complex of one oxygen vacancy and added NH near the boundary between an amorphous SiO$_{2}$ film and the underlying amorphous InGaZnO$_{4}$ (atomistic model 2), 1.2 Å into the amorphous InGaZnO4 from interface 1
functional: DFT (r2SCAN)
remark: one site in one model; one charge is only metastable; the glass itself may hold the carrier; the same calculation in HSE06 missed its lab check
Fermi level above the amorphous InGaZnO$_{4}$ VBM at which charge states +1 and 0 have equal formation energy: -0.25 eV